H2O2(ads) on surface-fluorinated wurtzite-structure ZnO(10-10) with 11.9 F per 100 Å², adsorbed without dissociation, 0.75/nm² by r2SCAN+rVV10 (remark: the surface is metastable, as it has a lower form) -> shortest adsorbate–surface O–Zn distance 2.15 angstrom, H-bond distance (shortest), adsorbate O-H donor, H···O acceptor 1.54 angstrom, largest change in O-H bond length on adsorption 0.062 angstrom, largest O-O bond length change, adsorbed minus free molecule 0.005 angstrom
O2 adsorbate on a clean amorphous InGaZnO4 substrate, adsorbed without dissociation, 0.86/nm² by r2SCAN+rVV10 (remark: one small patch, and a learned potential made the glass) -> shortest adsorbate–surface O–Zn distance 2.38 angstrom, largest O-O bond length change, adsorbed minus free molecule 0.002 angstrom